β-NaFeO2-type MgSnN2 by HSE06 with spin-orbit coupling where it matters, at 300 K → n-type DOS effective mass m_d* at the HSE06 level 0.20 m0
Ge2Te3 [P-1], carriers: electrons by HSE06 with spin-orbit coupling where it matters, at 300 K → n-type DOS effective mass m_d* at the HSE06 level 0.93 m0
SrGa4Se7 [Pc], carriers: electrons by HSE06 with spin-orbit coupling where it matters, at 300 K → n-type DOS effective mass m_d* at the HSE06 level 0.20 m0
LiSbF6 [R-3] by HSE06 with spin-orbit coupling where it matters, at 300 K → n-type DOS effective mass m_d* at the HSE06 level 1.01 m0
Cs5BiO [Immm] by HSE06 with spin-orbit coupling where it matters, at 300 K → n-type DOS effective mass m_d* at the HSE06 level 0.19 m0
ZnIn4P4S [R3m] by HSE06 with spin-orbit coupling where it matters, at 300 K → n-type DOS effective mass m_d* at the HSE06 level 0.11 m0
InGeTe3 [R-3], carriers: electrons by HSE06 with spin-orbit coupling where it matters, at 300 K → n-type DOS effective mass m_d* at the HSE06 level 0.16 m0
TlSe-type TlInS2 by HSE06 with spin-orbit coupling where it matters, at 300 K → n-type DOS effective mass m_d* at the HSE06 level 0.42 m0
Sb2OSe2 [C2/m] by HSE → n-type DOS effective mass m_d* at the HSE06 level 1.14 m0, N_v*K* (electrons, HSE06) 6.5, m_e* (HSE06, lightest direction) 0.11 m0, maximum eigenvalue of the electron effective mass tensor at the HSE06 level 7.45 m0, minimum same-k energy spacing from the lowest conduction band to the next near the conduction band minimum in HSE06 0.61 eV, assured electron Fermi-surface complexity factor N_v*K* at the HSE06 level 6.5
KZnP [P6_3/mmc] by HSE06 with spin-orbit coupling where it matters, at 300 K → n-type DOS effective mass m_d* at the HSE06 level 0.21 m0
LaZnPO [P4/nmm] by HSE06 with spin-orbit coupling where it matters, at 300 K → n-type DOS effective mass m_d* at the HSE06 level 0.32 m0
Ag2SiTe2Se [Cmc2_1] by HSE06 with spin-orbit coupling where it matters, at 300 K → n-type DOS effective mass m_d* at the HSE06 level 0.16 m0
K6Ti2O7 [P2_1/c], carriers: electrons by HSE06 with spin-orbit coupling where it matters, at 300 K → n-type DOS effective mass m_d* at the HSE06 level 0.58 m0
Si2Se [Ama2] by HSE06 with spin-orbit coupling where it matters, at 300 K → n-type DOS effective mass m_d* at the HSE06 level 0.51 m0
LuZnGaO4 [R3m] by HSE06 with spin-orbit coupling where it matters, at 300 K → n-type DOS effective mass m_d* at the HSE06 level 0.34 m0
Mg5SeS4 [I4/mmm], carriers: electrons by HSE06 with spin-orbit coupling where it matters, at 300 K → n-type DOS effective mass m_d* at the HSE06 level 0.67 m0
SrGa2Te4 [Cccm] by HSE06 with spin-orbit coupling where it matters, at 300 K → n-type DOS effective mass m_d* at the HSE06 level 0.23 m0